Computed values

We ran r²SCAN on an additional manganese atom in the amorphous InGaZnO$_{4}$ matrix (charge state +4, E$_{F}$ at midgap, averaged over the lowest-energy site of each cell) (remark: not checked against measurements; a learned potential made the glass) and found that its E$_{sol}$ (ref. bulk Mn) is -3.56 eV and its E$_{sol}$ (ref. free Mn atom) is -6.79 eV.